Computed values

R3m MoS₂(0001)/C2/c Ta₂O₅(100) stack by r²SCAN+rVV10 -> work of separation 0.391 J/m2, shortest film–substrate distance 2.98 Å, interfacial dipole -0.216 eV
Fm-3m HfN(100) on F-43m HoNiSb(100) by r²SCAN+rVV10 (remark: this method failed a lab check: work of separation) -> work of separation 2.27 J/m2
P2₁/m Bi₂In₄S₉(001) on a F4̄3m InSb(110) substrate by r²SCAN+rVV10 with HSE06 band edges -> valence-band offset (Bi₂In₄S₉ minus InSb) -1.35 eV, conduction-band offset (Bi₂In₄S₉ minus InSb) 0.866 eV
2D heterostructure SrFI/In2Se3-tet by r²SCAN+rVV10 -> binding energy between the layers 9.69 meV/Å², interlayer distance d 3.70 Å, interfacial dipole -0.0517 eV
BaB₂S₄ (Cc, #9) by r²SCAN+rVV10 -> bulk modulus B0 36 GPa
Fm3̄m Co₂MnSi(110)/Pnma CaSnO₃(100) stack by r²SCAN+rVV10 (remark: this method failed a lab check: work of separation) -> work of separation 1.84 J/m2
P4/nmm BaHBr(101)/Pnnm RuSb₂(010) stack by r²SCAN+rVV10 -> work of separation 0.543 J/m2, shortest film–substrate distance 1.81 Å, interfacial dipole -0.904 eV
2D heterostructure MoSTe/WSSe by r²SCAN+rVV10 -> binding energy between the layers 18.0 meV/Å², interlayer distance d 3.80 Å, interfacial dipole -0.0472 eV
Fd3̄m ZrW₂(111)/Fd3̄m LaRh₂(111) stack by r²SCAN+rVV10 -> work of separation 4.83 J/m2, shortest film–substrate distance 2.66 Å, work function difference (ZrW₂ minus LaRh₂) -0.161 eV
Fm3̄m TiN(100)/R3̄m TlBiS₂(101̄4) stack by r²SCAN+rVV10 (remark: this method failed a lab check: work of separation) -> work of separation 1.05 J/m2
Fm-3m Pt(111) on R-3m RbYS2(10-14) by r²SCAN+rVV10 (remark: this method failed a lab check: work of separation) -> work of separation 1.38 J/m2
MoFeP (Pnma) by r2SCAN meta-GGA (remark: the magnetic order is undecided) -> total magnetic moment per atom 0.00 Bohr magnetons per atom
F4̄3m ZnSe(110) on a P4mm PbTiO₃(210) substrate, coincidence cell 3 by r²SCAN+rVV10 with HSE06 band edges -> valence-band offset (ZnSe minus PbTiO₃) 0.816 eV, conduction-band offset (ZnSe minus PbTiO₃) 0.300 eV
Pm3̄m LuMg(110)/Ia3̄ Gd₂O₃(110) stack by r²SCAN+rVV10 -> shortest film–substrate distance 2.07 Å, interfacial dipole 2.70 eV
WSi2N4 on CdPSe3 by r²SCAN+rVV10 with HSE06 band edges (remark: this method failed a lab check: barrier for holes) -> valence-band offset (CdPSe₃ minus WSi₂N₄) -0.517 eV
Fm3̄m Au(100)/Ibam Na₃AgO₂(110) stack by r²SCAN+rVV10 (remark: this method failed a lab check: work of separation) -> work of separation 1.11 J/m2